1. CaBi3O6 (space group R-3): HSE06 calculated band gap 0.0 eV